DFT results

When InLaO (No. 129) is calculated with r2SCAN+rVV10, the volume is 23.5 Å³ per atom.

We ran r2SCAN+rVV10 on a (210)-oriented In4S8Sb surface (No. 216) and found that its work function is 5.96 eV.